compound  symmetry  functional  result
V4InSn7  Amm2, #38  r2SCAN  density 7.36 g/cm³; cohesive energy 3.75 eV/atom; states at Fermi level 0.234 per eV per atom
ZnP4  P21/c  LAK  density 3.27 g/cm³; energy above competing phases 68 meV/atom
Co2B2O3Se3  P1  r2SCAN+rVV10  density 4.76 g/cm³; energy above competing phases 77 meV/atom; cohesive energy 5.31 eV/atom; states at Fermi level 0.18 per eV per atom
Cr3Fe3BP2  P-62m, #189  r2SCAN  density 6.67 g/cm³; energy above competing phases 82 meV/atom; cohesive energy 4.51 eV/atom; states at Fermi level 0.39 per eV per atom
NaAgPdSe2  Cmc21, #36  r2SCAN+rVV10  density 6.43 g/cm³; energy above competing phases 25 meV/atom; cohesive energy 3.40 eV/atom
wurtzite GeSi  P63mc, #186  r2SCAN+rVV10  density 3.95 g/cm³; energy above competing phases 27 meV/atom; cohesive energy 4.41 eV/atom
Cr2SnBi4  P-1  r2SCAN+rVV10  density 8.88 g/cm³; energy above competing phases 62 meV/atom; cohesive energy 2.96 eV/atom; states at Fermi level 0.17 per eV per atom
Co3Rh2Pd  R32, #155  r2SCAN  density 10.61 g/cm³; cohesive energy 4.81 eV/atom; states at Fermi level 0.833 per eV per atom